{"compound": "HfNbO₄", "space_group": "P4̄2₁m, no. 113", "method": "TPSS", "remark": "doubtful: it includes the strain energy of another functional's geometry", "formation enthalpy [eV per atom]": -2.90}
{"compound": "ZnIn₂SnAs₄", "space_group": "I4̄2m, no. 121", "method": "SG4", "formation enthalpy [eV per atom]": -0.12}
{"compound": "MgHgZn₂TeSe₃", "space_group": "Cc, no. 9", "method": "DFT-HSE06", "formation enthalpy [eV per atom]": -0.79}
{"compound": "TiNb3SSe7", "space_group": "Pm", "method": "rev-vdW-DF2", "formation enthalpy [eV per atom]": -0.94}
{"compound": "HfPtSi", "space_group": "P6̄2m, no. 189", "method": "DFT-r2SCAN", "formation enthalpy [eV per atom]": -1.12}
{"compound": "Ag6Cu2Zn", "space_group": "Fmmm", "method": "DFT-HSE06", "formation enthalpy [eV per atom]": 0.02}
{"compound": "Mg₄PdPt₂", "space_group": "R3̄m, no. 166", "method": "MS2", "remark": "doubtful: it includes the strain energy of another functional's geometry", "formation enthalpy [eV per atom]": -0.66}
{"compound": "CaIn₂O₄", "space_group": "I4/mmm, no. 139", "method": "rev-vdW-DF2", "formation enthalpy [eV per atom]": -1.99}